Calculated properties

* Au3 Cu1 Zn8 (Fmmm): r2SCAN unscreened plasma energy of free electrons 7.55 eV, least unscreened plasma energy over polarisations 6.66 eV, lowest plasmon 10.45 eV, plasmonic quality −ε1/ε2 at 633 nm 1.3, sunlight absorbed by an opaque piece 19 %, daylight through a 10 nm film 27 %
* Cu1 Li3 Mg4 (P4/mmm): r2SCAN electrons per atom (filled shells, Cu 3d) 9.9, band centre from the Fermi level (filled shells, Cu 3d) -3.08 eV